{"compound": "monoclinic Cd3S2Te", "space_group": "Cm, #8", "system": "Imm2 configuration", "method": "B1WC", "theoretical band gap [eV]": 1.36}
{"compound": "tetragonal KV2S2O", "space_group": "P4/mmm, #123", "system": "biaxially strained by +1.6% in the (001) plane, cell otherwise fixed", "method": "HSE06", "theoretical band gap [eV]": 0.00}
{"compound": "Li3GaN2", "space_group": "Ia-3", "system": "-3% biaxial strain in the (110) plane", "method": "r²SCAN+D3(BJ)", "theoretical band gap [eV]": 3.07, "measured": "unstrained Li3GaN2 (Ia-3): optical gap = 4.15 eV (optical absorbance)"}
{"compound": "trigonal LaScAg2Cd2Sb4", "space_group": "P3m1, #156", "method": "PBEsol", "theoretical band gap [eV]": 0.00}
{"compound": "Li9BiSb2", "space_group": "Immm", "system": "+1.5% biaxial strain in the (001) plane", "method": "HSE06", "remark": "doubtful: the step to a band edge, which was taken from another method's bands, may not hold here", "theoretical band gap [eV]": 0.99}
{"compound": "rhombohedral Mg2YSbO6", "space_group": "R3, #146", "system": "applied [0001]–[1-100] shear of +3.6%", "method": "HSE06", "theoretical band gap [eV]": 5.33}
{"compound": "orthorhombic Co4CuRuAl2", "space_group": "Cmmm, #65", "method": "LDA", "theoretical band gap [eV]": 0.00}
{"compound": "Mg2Hg3Se5", "space_group": "I-4m2", "method": "AM05", "theoretical band gap [eV]": 0.26}